[RPBE] Mo Σ5 (001) twist GB (bcc) with Hf, one impurity atom per 0.99 nm² (remark: the same calculation in r2SCAN missed its lab check): E_seg,min (from a bulk Mo substitutional site, negative if bound) = -0.44 eV